Computed values

harmonic transition-state theory on rev-vdW-DF2 predicts that the loss of one H atom from adsorbed CH2NH to the Ni/Si-terminated NiSi(111) surface, leaving CHNH* and H* (remark: this method missed its lab check on barriers) has a log10(kf/s⁻¹) at 200 °C of 5.8, a log10(kf/s⁻¹) at 300 °C of 7.1, a log10(kf/s⁻¹) at 400 °C of 8.0, a common logarithm of the rate constant of the back reaction in s⁻¹ per site, at 300 °C and unit coverages of 7.2 and a log10 of the reactive sticking coefficient at 300 °C of 0.0.